DFT results

Task: estimate the r²SCAN result for La₂MnPt₃Si₄(112) (P4̄m2) (outermost layer Pt, subsurface Si).
Answer: surface energy γ 1.35 J/m²

Q: What does RPA+ on HSE06's orbitals give for Brᵢ migration in zinc-blende ZnS (1- charge state) (remark: this method missed its lab check)?
A: The 3D migration barrier is 0.38 eV.

Q: What does r2SCAN+U+rVV10 give for the (101̄4) surface of molysite (FeCl₃) (outermost layer Cl, subsurface FeCl₂)?
A: The perpendicular relaxation of the outermost chlorine atoms away from the slab's central plane is -0.05 Å.

Q: What does r2SCAN+rVV10 with HSE06 band edges give for Mgᵢ in Mg₂TeSe (I4̄2d) (at the chemical potential limit most favorable to the defect)?
A: The defect formation enthalpy with the Fermi energy at midgap is 0.58 eV.

Q: What does r²SCAN give for Ti₂CrRh(001) (P4/mmm) (outermost layer half a plane of Rh, subsurface Ti)?
A: The magnetic moment within the atomic spheres of the uppermost Ti atoms is 0.39 μB and the magnetic moment within the atomic spheres of the uppermost Cr atoms is 1.74 μB.

Q: What does r2SCAN with HSE06 band edges give for Mg_Sc in ScNbO₄ (Pnc2)?
A: The (+2/+1) double donor level above the valence band is 0.83 eV, the (+2/+1) double donor level below the conduction band is 4.09 eV, the (+1/0) donor level above the valence band is 0.92 eV, the (+1/0) donor level below the conduction band is 4.00 eV, the (0/-1) acceptor level above the valence band is 1.00 eV and the (0/-1) acceptor level below the conduction band is 3.91 eV.

Q: What does r2SCAN+rVV10 give for the (10-17) surface of Y8C3O (R-3m) (ending in 2 Y over 2 Y, 2 C and 2 Y)?
A: The work function Φ is 3.37 eV.

Q: What does r²SCAN give for the (101) surface of SrNiGe3 (I4mm) (ending in Ge over Ge and Ni)?
A: The work function Φ is 4.68 eV.

Task: estimate the r2SCAN+rVV10 with HSE06 band edges result for V_Hg in MgHgCd₂Se₄ (I4̄2m).
Answer: zero-phonon line for electron capture in charge state -1 0.64 eV, E_rel (e⁻ capture at q = -1) 0.52 eV, mean phonon energy Eph for capture of an electron by the -1 charge state 17 meV, lower bound on the HR factor for electron capture at charge -1 30.0 and classical activation energy for non-radiative electron capture by a centre of charge -1 0.01 eV

Q: What does r²SCAN give for a self-trapped electron in Ba3Sn2O7 (I4/mmm) (remark: no self-trapped carrier was found)?
A: The self-trapping energy EST is 0.00 eV.

Task: estimate the HSE result for Si_B–V_B in cubic BAs.
Answer: magnetic moment (q = 0) 2 μB, magnetic moment (q = -1) 1 μB and magnetic moment (q = -2) 0 μB

Task: estimate the r²SCAN result for SmSF(100) (P4/nmm) (outermost layer half a plane of SmSF, subsurface SmSF) (remark: 4f levels left out).
Answer: average surface stress (fxx + fyy)/2 (positive in tension) 1.0 N/m

Q: What does r²SCAN give for palmierite-type Sr₃V₂O₈(0001) (outermost layer Sr, subsurface 3 O)?
A: The average surface stress (fxx + fyy)/2 (positive in tension) is 0.0 N/m.

Task: estimate the r2SCAN+rVV10 with HSE06 band edges result for V on Mg's site in MgZnSe2 (Pmc21).
Answer: (+1/0) donor level above the valence band 1.72 eV and (+1/0) donor level below the conduction band 1.28 eV

Q: What does r²SCAN give for the (10-11) surface of SrPt2Al (R-3m) (ending in half a plane of Sr over Pt)?
A: The perpendicular relaxation of the outermost strontium atoms away from the slab's central plane is -0.18 Å.

Q: What does r2SCAN+rVV10 with HSE06 band edges give for interstitial Ti in α-TiNI (Pmmn) (remark: further charges may be stable)?
A: The (+1/0) donor level above the valence band is 0.54 eV and the (+1/0) donor level below the conduction band is 0.01 eV.

Q: What does r2SCAN with HSE06 band edges give for interstitial H in Cs2UO2(P2O7) (Pmmn)?
A: The number of singly occupied orbitals in the +1 charge state is 0.00 and the number of singly occupied orbitals in the 0 charge state is 1.

Task: estimate the r²SCAN result for a random solid solution of (YₓIn₁₋ₓ)₂O₃ (x = 0.104) (Ia3̄).
Answer: formation energy per atom -2.05 eV/atom

Q: What does HSE give for BaLaCuS₃(001) (Pnma) (outermost layer Cu, subsurface S, from the bulk band edges)?
A: The ionization potential (IP) is 5.47 eV.

Q: What does r²SCAN give for alpha-Zr₅Si₄(001) (outermost layer Zr, subsurface Si)?
A: The work function Φ is 4.07 eV.

Q: What does r²SCAN give for Ba₈SrMg₂(511̄) (C2/m) (outermost layer Ba, subsurface Ba₂Mg)?
A: The surface energy γ is 0.32 J/m².

Q: What does r2SCAN with HSE06 band edges give for V_Zn in HgZnS₂ (P4̄m2) (remark: further charges may be stable)?
A: The E_ZPL (hole capture, initial charge +1) is 0.95 eV and the reorganisation energy λ for hole capture by a centre of charge +1 is 1.26 eV.

Q: What does r²SCAN give for CrIr₃(110) (Pm3̄m) (outermost layer CrIr, subsurface 2 Ir)?
A: The work function Φ is 4.39 eV.

Q: What does r2SCAN+rVV10 with HSE06 band edges give for Br_S in 2H-GaS (at the chemical potential limit most favorable to the defect)?
A: The energy of formation for net charge +1 with the electron chemical potential at the VBM is -0.15 eV, the energy of formation for net charge 0 with the electron chemical potential at the VBM is 1.53 eV and the energy of formation for net charge -1 with the electron chemical potential at the VBM is 3.46 eV.

Q: What does r2SCAN+U give for Ni2Sc2O7 (Fd-3m)?
A: The E_above_hull is 43 meV atom⁻¹ and the D_calc is 5.02 g/cc.

Task: estimate the HSE result for Sr₄Nb₂O₉(101̄0) (P6₃/m) (outermost layer 2 Sr (out of Sr₂Nb₂), subsurface 2 O, O, O, 2 Nb (out of Sr₂Nb₂) and 2 O, from the bulk band edges).
Answer: electron affinity (EA) -0.48 eV

Q: What does HSE give for Mg_Y in SrY₂Si₃O₁₀ (P1̄) (Wyck. 2i, x/a = 0.34, y/b = 0.24, z/c = 0.69) (remark: further charges may be stable)?
A: The (0/-1) acceptor level above the valence band is 1.03 eV and the (0/-1) acceptor level below the conduction band is 5.79 eV.

Q: What does r²SCAN give for BaZn₃(BO₃)₂F₂(011̄2) (P3̄) (outermost layer ZnO₂F, subsurface O)?
A: The perpendicular relaxation of the outermost zinc atoms away from the slab's central plane is -0.23 Å and the perpendicular relaxation of the outermost fluorine atoms away from the slab's central plane is -0.09 Å.

Task: estimate the PBE0 result for Li on Zn's site next to a vacancy of Ga in InGaZnO4 (P2/m) (an ordered alloy) (remark: Li_Zn–v_Ga(-4) can rearrange into a lower defect; Li_Zn–v_Ga(-4) may not be converged; Li_Zn–v_Ga can rearrange into a lower defect; v_Ga can rearrange into a lower defect).
Answer: association energy (Li_Zn′ + V_Ga′′′ ⇌ (Li_Zn-V_Ga)′′′′, positive = bound) -1.16 eV

Task: estimate the r²SCAN result for Al(IO₃)₃(101̄0) (P6₃) (outermost layer O, subsurface O, I and O).
Answer: theoretical surface gap 3.23 eV

Q: What does r2SCAN with HSE06 band edges give for Ta vacancy in Sr2NdTaO6 (P21/c) (remark: 4f levels left out)?
A: The (-3/-5) transition level above the valence band is 2.36 eV and the (-3/-5) transition level below the conduction band is 2.91 eV.

Q: What does HSE give for HfTi₃O₈(011̄) (P1̄) (outermost layer TiO, subsurface half a plane of O and 2 O, from the bulk band edges)?
A: The ionization potential (IP) is 8.45 eV.